DFT results

When V(S)× (next to 3 Cu and 1 Ga) in copper gallium sulfide (space group P3m1, no. 156) (-4.5% biaxial strain in the (0001) plane, 36-atom supercell) is calculated with PBE (remark: doubtful: the average over energy may be far from the value at the Fermi level itself, and can even change the other way), the density of states within about 0.4 eV of the Fermi level is 0.126 states/eV per atom.
When Zn(Al) (next to 8 Al and 4 Ta) in Ta3Al5 (space group P4/mmm, no. 123) (1-in-20 replacement) is calculated with PBEsol, the substitution energy is 0.04 eV.
We ran PET-OMat-S+D3(BJ) (machine-learned potential) on a two-dimensional crystal of 3R-gallium selenide (1-layer-thick film) and found that its cleavage energy is 0.29 J/m2.
We ran PBEsol on cadmium germanium nitride (space group P3m1, no. 156) (remark: doubtful) and found that its density of states within about 0.4 eV of the Fermi level is 0.114 states/eV per atom.